DFT results

Within LDA, BiCa2O6Ta (space group I4/m, no. 87) (pressure: 2 GPa) is found to have a directional harmonic mean hole mass ⟨1/m_h*⟩⁻¹ of 0.461 m_e.

K6NbAsSe8 (space group R3) was studied in PBEsol, where its directional harmonic mean hole mass ⟨1/m_h*⟩⁻¹ equals 1.220 m_e.

SiO2 (space group Pna21) (+3.6% uniaxial strain along [001]) was studied in PBEsol (remark: doubtful), where its directional harmonic mean hole mass ⟨1/m_h*⟩⁻¹ equals 2.566 m_e.

Within non-SCC DFTB+LJ (tight binding), h-BN ((0001) biaxial strain, ε_∥ = +2.4%, ε_⊥ = 0) (remark: doubtful) is found to have a directional harmonic mean hole mass ⟨1/m_h*⟩⁻¹ of 1.049 m_e.

ordered ZnS0.75Te0.25 (space group Cm, no. 8) was studied in PBEsol (remark: doubtful), where its directional harmonic mean hole mass ⟨1/m_h*⟩⁻¹ equals 0.323 m_e.

Within PBEsol, PbZrO3 (space group Amm2) (+2% uniaxial strain along [010], other dimensions held) is found to have a directional harmonic mean hole mass ⟨1/m_h*⟩⁻¹ of 0.587 m_e.

ordered Hf0.5Zr0.5GeO4 (space group I-4, no. 82) was studied in PBEsol (remark: doubtful), where its directional harmonic mean hole mass ⟨1/m_h*⟩⁻¹ equals 1.392 m_e.

Within rSCAN, NbO6ScSr2 (space group Pmm2, no. 25) (remark: doubtful) is found to have a directional harmonic mean hole mass ⟨1/m_h*⟩⁻¹ of 1.488 m_e.